r²SCAN run on dolomite-type SrMgC2O6, +2% biaxial strain in the (0001) plane finished: static k value = 9.1
r²SCAN run on bismuth metasilicate (Bi2SiO5) in Cmc21, +1.2% shear strain between [001] and [010] finished: static k value = 34.2; vs experimental value: unstrained Bi2SiO5 (orthorhombic, Cmc21): static permittivity = 30
r²SCAN run on Cs2SbOF5 in I4mm, on the lattice of Cs2BiOF5 finished: static k value = 6.2
PBEsol run on CsHF in C2/m, at 3 GPa finished: static k value = 6.1